First-principles data

crystal  symmetry  theory  remark  ΔE_f [eV/atom]
AgCuS4Sb2  #31  optB88-vdW  doubtful: it includes the strain energy of another functional's geometry  -0.34
Ga5LaSc4  #123  AM05  doubtful: it includes the strain energy of another functional's geometry  -0.63
Cd2Mg3O8Zn3  #8  DFT-PBEsol  -  -1.80
Ba3S4Sn  #25  SevenNet-0 (machine-learned potential)  -  -1.71